[the RPA on the spins' coupling (on r²SCAN+U's orbitals)] MnC6O2N6H8 (C2/m) (remark: too small to rank the orders): lead of parallel spins by the RPA = 0.0 meV per magnetic atom
[the RPA on the spins' coupling (on r²SCAN+U's orbitals)] Fe4Ti2O9 (Cc): lead of parallel spins by the RPA = -73 meV per magnetic atom
[the RPA on the spins' coupling (on r²SCAN+U's orbitals)] zircon VGdO4 (remark: too small to rank the orders): lead of parallel spins by the RPA = 0.0 meV per magnetic atom
[the RPA on the spins' coupling (on r²SCAN+U's orbitals)] monoclinic TaFeLaCaO6 (Pc) (remark: too small to rank the orders): lead of parallel spins by the RPA = -3 meV per magnetic atom
[the RPA on the spins' coupling (on r²SCAN+U's orbitals)] rhombohedral PtNiF6 (R-3) (remark: too small to rank the orders): lead of parallel spins by the RPA = 0.0 meV per magnetic atom
[the RPA on the spins' coupling (on r²SCAN+U's orbitals)] rhombohedral Cr3FeMn2O8 (R-3m): lead of parallel spins by the RPA = -62 meV per magnetic atom
[the RPA on the spins' coupling (on r²SCAN+U's orbitals)] rhombohedral Mn3Li4O8 (R-3m) (remark: too small to rank the orders): lead of parallel spins by the RPA = 2 meV per magnetic atom
[the RPA on the spins' coupling (on r²SCAN+U's orbitals)] monoclinic Fe4MgBaO7 (Cc): lead of parallel spins by the RPA = -155 meV per magnetic atom
[the RPA on the spins' coupling (on r²SCAN+U's orbitals)] orthorhombic FeMnLiO4 (Imma): lead of parallel spins by the RPA = -35 meV per magnetic atom
[the RPA on the spins' coupling (on r²SCAN+U's orbitals)] monoclinic GeV3O9 (Cc) (remark: too small to rank the orders): lead of parallel spins by the RPA = 0.0 meV per magnetic atom
[the RPA on the spins' coupling (on r²SCAN+U's orbitals)] monoclinic CrCoRbF6 (C2/m): lead of parallel spins by the RPA = -6 meV per magnetic atom, coupling across one anion by the RPA = -1.5 meV
[the RPA on the spins' coupling (on r²SCAN+U's orbitals)] orthorhombic MoTl2F5 (Pnma): lead of parallel spins by the RPA = -26 meV per magnetic atom, coupling across one anion by the RPA = -12.9 meV
[the RPA on the spins' coupling (on r²SCAN+U's orbitals)] triclinic Fe2P2O7 (P-1) (remark: too small to rank the orders): lead of parallel spins by the RPA = -1 meV per magnetic atom
[the RPA on the spins' coupling (on r²SCAN+U's orbitals)] beta-V2Mn2O7 (remark: too small to rank the orders): lead of parallel spins by the RPA = -1 meV per magnetic atom
[the RPA on the spins' coupling (on r²SCAN+U's orbitals)] triclinic Mn3Sb5O9I3 (P-1): lead of parallel spins by the RPA = -7 meV per magnetic atom
[the RPA on the spins' coupling (on r²SCAN+U's orbitals)] namansilite (MnNaSi2O6) (remark: too small to rank the orders): lead of parallel spins by the RPA = -2 meV per magnetic atom
[the RPA on the spins' coupling (on r²SCAN+U's orbitals)] rhombohedral CrMgF6 (R-3) (remark: too small to rank the orders): lead of parallel spins by the RPA = -2 meV per magnetic atom
[the RPA on the spins' coupling (on r²SCAN+U's orbitals)] olivine FePO4: lead of parallel spins by the RPA = -47 meV per magnetic atom, coupling across one anion by the RPA = -11.7 meV
[the RPA on the spins' coupling (on r²SCAN+U's orbitals)] NiMnF6 (R-3) (remark: too small to rank the orders): lead of parallel spins by the RPA = 3 meV per magnetic atom
[the RPA on the spins' coupling (on r²SCAN+U's orbitals)] tetragonal CrPtSbO6 (P42nm) (remark: too small to rank the orders): lead of parallel spins by the RPA = -2 meV per magnetic atom
[the RPA on the spins' coupling (on r²SCAN+U's orbitals)] Zn2Fe2OTe3 (P-4m2): lead of parallel spins by the RPA = -149 meV per magnetic atom
[the RPA on the spins' coupling (on r²SCAN+U's orbitals)] orthorhombic CrNdO3: lead of parallel spins by the RPA = -50 meV per magnetic atom, coupling across one anion by the RPA = -8.3 meV
[the RPA on the spins' coupling (on r²SCAN+U's orbitals)] CoIn2O4 (Fd-3m) (remark: too small to rank the orders): lead of parallel spins by the RPA = -4 meV per magnetic atom